Within r2SCAN, tungsten at an interstitial site in rhombohedral BaTiO₃ in R3m (remark: the spin is unsure; a lower state may be missing; the guest may have taken a host atom's site; this charge state isn't settled) is found to have a local magnetic moment on the W atom in charge state +5, within its PAW sphere of 0.01 μB, a local magnetic moment on the W atom in charge state +3, within its PAW sphere of -0.04 μB and a local magnetic moment on the W atom in charge state +2, within its PAW sphere of 0.27 μB.